Q: What does r²SCAN give for manganese on the iridium site (Mn_Ir) in rutile iridium(IV) oxide (1 in 8)?
A: The a is 4.481 Å, the cell parameter along the c axis is 3.124 Å, the mean dopant-site bond length (CN = 6) is 1.921 Å and the relative change in volume per atom is -1.460 %.

Task: estimate the PBEsol result for the (100) surface of LaZnAl (Imm2) (4.6 Å film).
Answer: surface energy γ 1.2 J/m^2

Task: estimate the MACE-MPA-0 (machine-learned potential) result for GaAlO3 (R3c, no. 161).
Answer: K0 219 GPa

Task: estimate the r2SCAN+D3(BJ) result for a neutral Hf vacancy (site 3 of 4) in Hf4VS9Te (P3m1) (45-atom cell) (remark: doubtful: the cells may differ in a second way, such as a distortion that only some of them made, so their differences needn't come from the stated change).
Answer: density of states N(E) averaged over approximately EF ± 0.4 eV 0.153 states/eV per atom, spin polarization ratio near the Fermi energy 60.13 %, net spin magnetic moment per cell 4.051 μ_B and largest on-site spin moment 1.552 μ_B

Task: estimate the r²SCAN result for a neutral oxygen vacancy defect (Vac_O) (site 3 of 4) in ordered Sn0.25Ge0.75O2 (P2/m, no. 10) (48-atom cell).
Answer: average outward displacement of the defect's nearest neighbors -0.007 Å and greatest distance moved by any host atom 0.180 Å

Task: estimate the r²SCAN result for a neutral oxygen vacancy defect (Vac_O) (4-fold site) in lanthanum lutetium oxide (P63/mmc, no. 194) (30-atom cell).
Answer: average outward displacement of the defect's nearest neighbors 0.061 Å and greatest distance moved by any host atom 0.078 Å

Q: What does TASK give for zirconium on the yttrium site (Zr_Y) in YAgS2 (P212121, no. 19) (25% Zr)?
A: The net spin magnetic moment per cell is 1 μ_B and the largest on-site spin moment is 0.557 μ_B.

Q: What does WC give for thallium on the aluminum site (Tl_Al) in Ni4AlGe (Pmc21, no. 26) (1 in 4)?
A: The density of states N(E) averaged over approximately EF ± 0.4 eV is 0.561 states/eV per atom.

Q: What does r²SCAN give for Ru2RhAl3(10-10) (P-3m1, no. 164) (14.6 Å film)?
A: The vacuum work function is 4.5 eV.

Q: What does r²SCAN give for Y5PtSe4 (I4/mmm, no. 139) (remark: doubtful)?
A: The density of states N(E) averaged over approximately EF ± 0.2 eV is 0.450 states/eV per atom.

Q: What does r²SCAN give for mercury on the gallium site (Hg_Ga) in CuGaSn2O6 (R3, no. 146) (1 in 4)?
A: The substitution energy E_sub is 3.7 eV.

Task: estimate the r²SCAN result for the (110) surface of Ca2MgWN4 (Pmn21) (9.5 Å film).
Answer: IP 3.7 eV